Computed values

1. Ba2AuP [Fm-3m], temperature: 600, bands: hse06, carriers: electrons, doping: 19: AMSET without the carriers' screening of phonons (r2SCAN's bands fitted to HSE06's, with spin-orbit coupling) n-type Seebeck coefficient S (10¹⁹ cm⁻³, 600 K, AMSET) -355 μV/K, maximum n-type power factor at 600 K (AMSET) 46.9 μW/(cm K²), n-type PF_max at 600 K (AMSET, best axis) 46.9 μW/(cm K²), ratio of the maximum n-type power factor along the best axis to the worst-axis power factor at the same carrier concentration (AMSET, 600 K) 1.0, zT_max (n-type, 600 K, assumed κ_lat) 1.35
2. barium lead fluoride BaPb2F6 [P-3m1]: HSE06 theoretical minimum direct band gap 6.14 eV, bandgap calculated with spin–orbit coupling (SOC) 5.64 eV